DFT results

tetragonal Zr3MoAu2 [P4/mmm]; PBEsol; bulk resistivity at room temperature 56 uOhm cm
hexagonal SrCuGa [P63/mmc]; r2SCAN; bulk resistivity at room temperature 22 uOhm cm